formula	space group	functional	site magnetic moment (max.) [μ_B]	saturation magnetisation μ_0M_s [T]	modulus of the electron spin polarization P(E$_F$) [%]	energy change from FM to the most stable non-FM ordering [meV per magnetic atom]	experimental value
trigonal chromium monotelluride (CrTe)	P$\bar{3}$m1, trigonal	r2SCAN+rVV10	3.73	0.80	100	25	CrTe (NiAs type, P63/mmc): ordered moment = 2.45 μB (for Cr); CrTe (P63/mmc): saturation magnetisation = 0.302 T (298 K)
LiV4O5	I4/m	r2SCAN+U	2.00	0.00	0.0	-234	-